Computed values

With r²SCAN+rVV10, we obtain for Sn substituting for Pb (5-fold site) in Cs3NaPb4 [P21/m] (1 in 16) a substitution energy of 0.0 eV. With DFT-HSE06, we obtain for CoAuSn4(10-10) [R-3m, #166] (7.7 Å thin film) a calculated band gap of 0.0 eV. With r²SCAN+SOC, we obtain for V_Zr⁰ in ZrNb2Al [P4/mmm, #123] (32-atom supercell) a density of states within about 0.4 eV of the Fermi level of 0.909 states/eV per atom. With MACE-MPA-0 (machine-learned potential), we obtain for Y3CuO [Cmcm] a volume of 21 Å³ per atom. Calculations on SnGe2(110) [Imma, #74] (8.0 Å film with H-terminated surfaces) with DFT-HSE06 yield an electron affinity of 3.1 eV. Calculations on Y3CoTe [P21/m, #11] with HISS+SOC yield a density of states within about 0.2 eV of the Fermi level of 0.460 states/eV per atom. With DFT-r2SCAN, we obtain for a neutral B vacancy in ScMnFeB2 [I-4m2] (25-atom cell, from the pure elements) (remark: doubtful) a formation energy of 2.2 eV. Calculations on α-RbN3 with rSCAN yield a calculated band gap of 4.6 eV.